At the r²SCAN+rVV10 level, a full inhibitor layer of phenylphosphonic acid (bound by PhPO3H2 → PC6H6O3* + ½ H2) on bare Mo(110) (1.54 nm² cell, 2.0 molecules per nm²) shows a mean surface-adsorbate O-Mo bond length of 2.24 Å, a mean surface-adsorbate P-Mo bond length of 3.06 Å, a mean surface-adsorbate C-Mo bond length of 2.45 Å, an average total Bader charge of the largest chemisorbed fragment of a molecule of -1.95 e and a Δμ_z of the cell relative to the uninhibited surface, with z along the outward normal and positive meaning positive end outward of 1.10 e Å.